DFT results

compound; symmetry; system; method; remark; ΔHf [eV atom⁻¹]
HgxRu1−xS (x = 0.733); #216; chemically disordered alloy; r2SCAN+rVV10; The cell didn't keep the structure that is given, since its atoms moved up to 1.1 Å from their sites, so its values are those of a distorted form; -0.1
Ti3TaS8; R-3m; -; r2SCAN+rVV10; -; -1.4
Ti5Ge0.75Si2.25; #193; chemically disordered alloy; r2SCAN; -; -0.8
cubic ordered Mg0.25Hg0.75Te; #215; -; r2SCAN+rVV10; -; -0.4
Ti1.5Ta1.5AlC2; #194; chemically disordered alloy; r2SCAN; -; -0.8
monoclinic CrAsTe4; #10; -; r2SCAN+rVV10; -; -0.1
rhombohedral ScHf4N5; #166; -; r2SCAN; -; -2.0
Ta2V0.25Cr0.75O6; #136; chemically disordered alloy; r2SCAN+U; -; -2.9